Simulation summary

a-MoO3 (4.1 OH/nm², model of Mo native oxide) vs. a-SiO2 (4.1 OH/nm²), initial uptake of tetrakis(dimethylamido)molybdenum with no inhibitor, precursor at 10 Pa | transition-state theory on optB88-vdW//r²SCAN+rVV10 (no better than guessing on published processes) (remark: r2SCAN+rVV10 missed its lab check on sticking probabilities; first steps on ideal surfaces, not a film's selectivity; one patch of a glass that a learned potential made; the slab has a lower form; this approach missed its lab check on selectivity; uptake on SiO2 may be too high; uptake on oxidised Mo may be too high) | log10 of the uptake rate on oxidised Mo over that on SiO2 at 150 °C: 0.0 | log10 of the uptake rate on oxidised Mo over that on SiO2 at 250 °C: 0.0 | log10 of the uptake rate on oxidised Mo over that on SiO2 at 350 °C: 0.0